Simulation summary

Formula, Symmetry, System, Theory, Remark, Result
NaGeB3, Pa-3, -, r²SCAN, -, "calculated smallest direct band-gap energy Eg,dir 2.88 eV"
La3Cu2O4Se2, I4/mmm, spin-orbit: if heavy, r²SCAN, -, "300 K resistivity of 8-nm-wide square nanowires from r2SCAN, corrected for spin-orbit interaction where applicable 90.1 micro-ohm cm"
Ba2La2Nd2Mg3HfTa2O18, P2_1/c, -, r²SCAN, 4f moments left out, net spin moment 0.0 Bohr magnetons per atom
Sc8O7, Fm-3m, -, anisotropic Eliashberg theory in PBEsol, -, anisotropic Eliashberg Tc 17.5 K